First-principles data

## Cs2Rb3AgSb2 (R-3m)
r2SCAN+rVV10 results
density: 4.34 g cm⁻³
signed distance to the hull of all other phases (positive above): 5 meV atom⁻¹
cohesive energy of the solid: 2.13 eV/atom